First-principles data

BeAg₂SiTe₄ (I4̄) by LAK → E_form -0.19 eV atom⁻¹
RhCu₄Al₅ (P4/m) by HSE (remark: doubtful: it includes the strain energy of another functional's geometry) → E_form -0.45 eV atom⁻¹